Simulation summary

With SevenNet-0 (machine-learned potential), we obtain for a neutral Ba-site vacancy in Ba2Ir3O8 in C2/m, #12 (relative to the pure elements, supercell of 26 atoms) a defect formation energy of 5.4 eV.
Calculations on Fe5Co3Pd2 in C2/m with PBEsol+DMFT yield a largest lasting moment of a d shell in the paramagnet of 2.590 μB and a largest instantaneous moment of a d shell of 2.792 μB.